First-principles data

Crystal; Space group; System; Functional; Remark; Result
quartz (SiO2); P3221, trigonal; F_i-F_i complex; HSE06; the host may rearrange around F_i–F_i(0); "metastable transition level above valence band (0/-1) 3.66 eV; metastable transition level below conduction band (0/-1) 4.12 eV"
gamma-Na2B4O7; P-1, triclinic; v_O[0], 2i, frac. coords. 0.17 0.95 0.21, μ_O at the O-rich limit; r2SCAN; -; "unrelaxed formation energy 7.08 eV; change of net moment 0.0 μB"
intermetallic LaPdAl3; I4mm, tetragonal; v_La[0], La-rich growth conditions; r2SCAN; -; "unrelaxed formation energy 4.57 eV; change of net moment 0.0 μB"
strontium titanium oxide (Sr4Ti4O11); Amm2, orthorhombic; -; r²SCAN+U; -; energy of formation -3.31 eV/atom
magnesium tantalum iridium antimonide (MgTa2Ir3Sb3); Cc, monoclinic; v_Ir, position 4a, x/a = 0.36, y/b = 0.41, z/c = 0.11; r²SCAN with HSE06 band edges; -; "unpaired electrons (charge +1) 0.00; unpaired electrons (charge 0) 1"
ruarsite (RuAsS); P21/c, monoclinic; (100) slab, top layer S, then Ru, from the bulk band edges; r2SCAN; -; ionization energy 6.07 eV
tungsten sulfide (WS2); P-6m2, hexagonal; v_W, 2h position, fractional coordinates 1/3, 2/3, 0.32; r²SCAN+rVV10 with HSE06 band edges; further charges may be stable; "transition level above valence band (0/-1) 0.46 eV; transition level below conduction band (0/-1) 1.22 eV; transition level above valence band (-1/-2) 1.02 eV; transition level below conduction band (-1/-2) 0.66 eV"
ordered Mg0.5Hg0.5Se; P3m1, trigonal; (11-20) slab, top layer MgHgSe2, then MgHgSe2, from the bulk band edges; HSE06; -; electron affinity 4.82 eV
Pb2Ti3O8; C2/m; (110) surface, ending in O over O and Pb; r²SCAN+rVV10; -; tensile surface stress averaged over directions 0.8 N/m
ordered In0.25Al0.75P; P-43m, cubic; C_P; r²SCAN with HSE06 band edges; -; "transition level above valence band (0/-1) 0.14 eV; transition level below conduction band (0/-1) 2.27 eV"
fergusonite LuNbO4; C2/c; Lu vacancy; r²SCAN with HSE06 band edges; further charges may be stable; transition level below conduction band (-1/-3) 3.90 eV
ZrO2; Pca21; Si on Zr's site; HSE06; -; "transition level above valence band (+4/+2) 0.87 eV; transition level below conduction band (+4/+2) 4.63 eV; transition level above valence band (+2/0) 1.23 eV; transition level below conduction band (+2/0) 4.28 eV; transition level above valence band (0/-1) 4.88 eV; transition level below conduction band (0/-1) 0.62 eV"
rhombohedral LiTaO3; -; diffusion of interstitial nickel, q=0; RPA+ on HSE06's orbitals; this method missed its lab check; migration barrier (within the (0 0 1) plane) 0.61 eV
Mo2SeS3; P-6m2; (0001) surface, ending in S over Mo, S, S, Mo, S and Se, from the bulk band edges; r²SCAN+rVV10; -; ionization energy 5.44 eV
calcium magnesium sulfide (Ca4MgS5); Immm, orthorhombic; (105) slab, top layer Ca4MgS5, then Ca4MgS5, from the bulk band edges; HSE06; -; ionization energy 5.42 eV
copper magnesium tin telluride (Cu2MgSnTe4); I-4, tetragonal; H_i; HSE06; -; "transition level above valence band (+1/0) 0.69 eV; transition level below conduction band (+1/0) 0.02 eV"